Computed values

When a neutral In-on-Ba antisite in BaIn2Sb (P4mm) (32-atom cell) is calculated with DFT-r2SCAN, the mean density of states in a window of roughly ±0.4 eV centred on E_F is 0.228 states/eV per atom.

When Hf₆C₃O₂ (C2/m) is calculated with DFT-r2SCAN, the mean density of states in a window of roughly ±0.4 eV centred on E_F is 0.270 states/eV per atom, the shear modulus (VRH average) is 126.5 GPa, the Young's modulus (Voigt–Reuss–Hill average) is 315.7 GPa, the ν_H is 0.248, the v_L (polycrystal) is 5.379 km/s and the transverse elastic wave velocity in the polycrystal is 3.113 km/s.

We ran DFT-r2SCAN on a substitutional Cu impurity at the Si site (Cu_Si) in Ni₆SiSb (P4/mmm) (1 in 4) and found that its mean density of states in a window of roughly ±0.4 eV centred on E_F is 0.738 states/eV per atom.

When a (112̄0) slab of TiPo (P6₃/mmc) (5.6 Å film) is calculated with TM, the mean density of states in a window of roughly ±0.4 eV centred on E_F is 1.119 states/eV per atom.

When a substitutional Te impurity at the Sb site (Te_Sb) (next to 4 In) in AlIn₄As₃Sb₂ (R3m) (1 in 8) is calculated with DFT-PBEsol (remark: doubtful), the mean density of states in a window of roughly ±0.4 eV centred on E_F is 0.130 states/eV per atom.

When Al₆Co₅Fe (Cmmm) is calculated with EV93, the mean density of states in a window of roughly ±0.4 eV centred on E_F is 0.399 states/eV per atom.

When Na substituting for Pt in L12 TiPt3 (Pm-3m) (1 in 24) is calculated with DFT-HSE06, the mean density of states in a window of roughly ±0.4 eV centred on E_F is 0.468 states/eV per atom.

When Nb₃Ta₁₀ (P1̄) is calculated with SG4, the mean density of states in a window of roughly ±0.4 eV centred on E_F is 1.344 states/eV per atom.